[r²SCANh] RbZr2N3 [I4/mmm]: ΔHf = -1.51 eV per atom
[r²SCAN] Ti5Ta3Al2B8C2 [P63/mmc]: bulk modulus = 221 GPa
[HSE06] RbNb3O8 [P21/m]: magnetic moment per atom = 0.00 μB/atom
[r²SCAN] LiPrCo26Ni14Al4B12 [R3m] (remark: 4f moments left out): unsigned degree of spin polarisation at EF = 32 %, magnetic energy difference ΔE = E_other − EFM (lowest-energy other order) = 11 meV per magnetic atom
[r²SCAN] KH4B5C2O8 [Pma2], (010) surface, alt. termination: γ_surf = 0.06 J/m²
[HSE06] Al16Ti7OsO40 [Pmm2]: computed band-gap energy = 2.04 eV
[r²SCAN+rVV10] La23CmCu23AuBi32 [P1]: density = 9.70 g cm⁻³, E_coh per atom = 4.30 eV per atom
[r²SCAN] Ca2(O2)(OH)2 [R-3m]: ΔHf = -2.02 eV per atom